DFT results

| Crystal | Space group | System | Functional | Remark | Result |
|---|---|---|---|---|---|
| 2H-tungsten disulfide | - | N at the S position next to N at the S position (NS–NS), 2H polytype, at the measured lattice, charge 0, Cs symmetry, local vibrational mode: the 8th highest of 8, mostly of atoms other than the defect's N and N, in a phonon gap | r²SCAN | its lab check passed, but had no case like this | harmonic vibrational frequency 194 cm^-1 |
| alpha-cristobalite SiO$_2$ (101) surface carrying 4.9 × 10¹⁴ single silanols/cm² | - | band of the torsion of OH bonded to Si (one mode per cell) at the reacting site after the step O-SiMe3* + ZrCp(NMe2)3 → O-Zr(C5H5)(NMe2)2* + SiMe3(NMe2) (earlier: SiMe3(NMe2) binds at O-H and loses NMe2 as HNMe2), 1.6 nm² cell | r2SCAN+rVV10 | such values missed their lab check in r2SCAN+rVV10; the product may have lower forms | harmonic frequency 1020 cm^-1; harmonic vibrational frequency upon H-to-D isotopic substitution 728 cm^-1 |
| 2H-tungsten diselenide | No. 194 | O at the Se position next to P at the Se position (OSe–PSe), 2H polytype, at the measured lattice, charge -1, C3v symmetry, local vibrational mode: the 2nd highest of 5, 2-fold degenerate | RPBE | - | harmonic vibrational frequency 460 cm^-1 |
| HfZrO$_4$ (HZO) | No. 7 | N at the O position next to Si at the Hf position (NO–SiHf), polar orthorhombic phase, Hf and Zr in alternate (001) planes, charge -1, at a 4-fold site of O, C1 symmetry, local vibrational mode: the highest of 3, mainly a stretch of Si-N | r²SCAN | its lab check passed, but had no case like this | harmonic vibrational frequency 1004 cm^-1; ω$_{harm}$ (defect ²⁸Si → ³⁰Si) 993 cm^-1; ν̃_harm (¹⁴N → ¹⁵N at the defect's N) 985 cm^-1; ω$_{harm}$ (¹⁶O→¹⁸O, one O at 1.64 Å from defect Si) 1001 cm^-1 |
| hydroxylated ($\bar{1}$11)-oriented monoclinic HfO$_2$ surface with 2.3 × 10¹⁴ terminal and 2.3 × 10¹⁴ bridging OH per cm² | - | band of the antisymmetric Hf-O stretch of OH bonded to two Hf (mixed with the Hf-F stretch of F bonded to Hf and W; one mode per cell) at the reacting site after the step O-H* + WF6 → O-WF5* + HF, 1.3 nm² cell | rev-vdW-DF2 | such values missed their lab check in r2SCAN+rVV10; other bonds also changed, which the equation doesn't show; the product may have lower forms; less sure, as it couples to atoms that were held | harmonic frequency 408 cm^-1 |
| 2H-molybdenum disulfide | - | Cl at the S position next to a H interstitial ($\mathrm{Cl_{S}}$–$\mathrm{H_{i}}$), 2H polytype, at the measured lattice, charge -1, Cs symmetry, local vibrational mode: the 2nd highest of 4 | r²SCAN | - | harmonic vibrational frequency 1201 cm^-1; ω$_{harm}$ (72-site cell, 1 k-point) 1217 cm^-1; ω$_{harm}$ (defect H → D) 855 cm^-1 |
| Ru(0001) with hcp-site O at one-quarter-monolayer coverage in a (2×2) arrangement | - | band of the umbrella of CH3 bonded to Si (3 modes per cell) at the reacting site after the step SiMe3(NMe2) → SiMe3* + NMe2*, 1.0 nm² cell | GGA-PBEsol | such values missed their lab check in r2SCAN+rVV10; the product may have lower forms | intensity-weighted mean harmonic frequency 1209 cm^-1 |
| wurtzite aluminum nitride | No. 186 | Hf at the Al position next to a H interstitial ($\mathrm{Hf_{Al}}$–$\mathrm{H_{i}}$), charge 0, Cs symmetry, local vibrational mode: the highest of 3, mainly a stretch of Hf-H | r²SCAN | - | harmonic vibrational frequency 1887 cm^-1; ω$_{harm}$ (defect H → D) 1345 cm^-1 |
| β-Si$_3$N$_4$(0001) with surface densities of 6.0 nm⁻² for OH and 6.0 nm⁻² for NH | - | band of the bend of NH bonded to two Si (the higher in wavenumber of 2 such; 2 modes per cell) at the reacting site before the step O-H* + HfCl4 → O-HfCl3* + HCl, 1.5 nm² cell | rev-vdW-DF2 | such values missed their lab check in r2SCAN+rVV10 | intensity-weighted mean harmonic frequency 1168 cm^-1 |
| hydroxyl-covered (0001) face of alpha-Al$_2$O$_3$ with 15.3 bridged OH groups/nm² | - | band of the symmetric Si-C stretch of CH3 bonded to Si (one mode per cell) at the reacting site after the step O-H* + SiMe2(NMe2)2 → O-SiMe2(NMe2)* + HNMe2, 1.4 nm² cell | rev-vdW-DF2 | such values missed their lab check in r2SCAN+rVV10; the product may have lower forms | harmonic frequency 663 cm^-1 |
| β-Ga2O3 | C2/m | Si on Ga's site next to interstitial O, charge +1, at a 4-fold site of Ga and a 3-fold site of O, Cs symmetry, local vibrational mode: the 3rd highest of 5 | r²SCAN | its lab check passed, but had no case like this | harmonic vibrational frequency 934 cm^-1; ω$_{harm}$ (defect ²⁸Si → ³⁰Si) 921 cm^-1 |
| otherwise H-saturated Si(110) surface | - | band of the antisymmetric Ga-C stretch of CH3 bonded to Ga (one mode per cell) at the reacting site after the step Ga(CH3)3(g) → Ga(CH3)2* + CH3* (at two bonded surface atoms (bare Si and bare Si)), 1.3 nm² cell | r2SCAN+rVV10 | the product may have lower forms | harmonic frequency 565 cm^-1; harmonic vibrational frequency upon H-to-D isotopic substitution 512 cm^-1 |
| bare GaAs(110) surface | - | band of the symmetric Si-C stretch of CH3 bonded to Si (one mode per cell) at the reacting site after the step SiMe3(NMe2) → SiMe3* + NMe2*, 1.4 nm² cell | rev-vdW-DF2 | the product may have lower forms | harmonic frequency 608 cm^-1 |
| 4H-SiC(0001), with one OH on each top Si atom | - | band of the Mo-O stretch of O bonded to Mo (mixed with the bend of OH bonded to Si; one mode per cell) at the reacting site after the step O-H* + MoO2Cl2 → O-MoO2Cl* + HCl, 1.0 nm² cell | rev-vdW-DF2 | an idealized termination; the product may have lower forms | harmonic frequency 944 cm^-1 |
| CuAu-I ordered InGaAs$_2$ | - | Si at the In position next to Zn at the Ga position (SiIn–ZnGa), In and Ga in alternate (001) planes (the real alloy is mostly random), charge 0, C1 symmetry, local vibrational mode: the 2nd highest of 3 | PBEsol at r2SCAN's lattice | - | ω$_{harm}$ (64-site cell, 1 k-point) 345 cm^-1 |
| B1 magnesium oxide | - | B at the Mg position next to the O vacancy (BMg–VO), charge +2, Cs symmetry, local vibrational mode: the highest of 4 | r²SCAN | its lab check passed, but had no case like this | harmonic vibrational frequency 1155 cm^-1; harmonic LVM frequency for ¹⁰B instead of ¹¹B at the defect B site 1197 cm^-1; ω$_{harm}$ (¹⁶O→¹⁸O, one O at 1.40 Å from defect B) 1146 cm^-1 |